Computed values

AgSr3F7 in Cmcm was studied in r2SCAN shifted to the HSE06 gap, where its energy at which direct absorption first reaches 1 per micrometre equals 5.39 eV, its calculated absorption onset relative to the band gap equals 1.08 eV, its energy at which direct absorption first reaches 10 per micrometre equals 7.48 eV, its absorption coefficient at 589 nm from direct transitions equals 0.00 per μm and its limiting efficiency of a 0.5-micrometre-thick solar cell based on the direct absorption spectrum equals 0.0 %.

Within r2SCAN+rVV10 shifted to the HSE06 gap, C8H8BiCl3N4 in P-1 is found to have an energy at which direct absorption first reaches 1 per micrometre of 3.94 eV, a calculated absorption onset relative to the band gap of 0.26 eV, an energy at which direct absorption first reaches 10 per micrometre of 4.76 eV, an absorption coefficient at 589 nm from direct transitions of 0.00 per μm and a limiting efficiency of a 0.5-micrometre-thick solar cell based on the direct absorption spectrum of 0.1 %.